{"formula": "a-Ga-Zn-O (cation ratio Ga:Zn = 1:2)", "case": "Zn atom (bonded to 4 O; 3.54 Å from the defect) at interstitial H (charge -1; as H on metal; nearest metals Zn at 1.6 Å, Zn at 1.6 Å, Ga at 3.0 Å, Zn at 3.5 Å and Zn at 3.6 Å)", "xc": "LAK on r2SCAN geometries", "remark": "such values missed their lab check; a learned potential made the glass; usually not the lowest form at this charge; includes a lasting rearrangement of the glass; the sign means little, as η is near 1", "quadrupole coupling C_Q of ⁶⁷Zn [MHz]": -16.9}
{"formula": "amorphous In-Zn oxide (In:Zn = 1:5)", "case": "Zn atom (bonded to 4 O at 1.94 to 2.03 Å) (the highest in coupling of 3 such), defect-free, quenched sample 6", "xc": "r²SCAN", "remark": "such values missed their lab check; a learned potential made the glass", "quadrupole coupling C_Q of ⁶⁷Zn [MHz]": 26.1, "field-gradient asymmetry η": 0.62}
{"formula": "a-Ga-Zn-O (cation ratio Ga:Zn = 1:5)", "case": "Zn atom (bonded to 4 O; 3.60 Å from the defect) at an O vacancy (charge 0; the missing O was bonded to 2 Ga and 1 Zn; nearest metals Ga at 1.3 Å, Ga at 1.5 Å, Zn at 2.6 Å, Zn at 3.1 Å and Zn at 3.1 Å)", "xc": "LAK on r2SCAN geometries", "remark": "such values missed their lab check; a learned potential made the glass", "quadrupole coupling C_Q of ⁶⁷Zn [MHz]": 21.9}